Randomly placed interstitial O atoms in ZrSi$_2$ in Cmcm, no. 63 (defect-to-lattice-site ratio 2.9:100) was studied in LDA on PBEsol geometries, where its Fermi-level DOS per atom equals 0.25 states/(eV atom).
Within PBEsol on rescaled r2SCAN geometries, a free-standing 0.64 nm thick (100) film of TiN in Fm$\bar{3}$m, no. 225 (3 ML thick) is found to have a Fermi-level DOS per atom of 0.378 states/(eV atom).